Simulation summary

GGA-PBEsol predicts that Co2Gd2Pb5Si (Amm2, No. 38) (remark: doubtful: the cell and its end members may not have kept one structure) has an enthalpy of mixing ΔH_mix from the I4mm end members GdCoSi3 and GdCoPb3 of 83.28 meV per atom.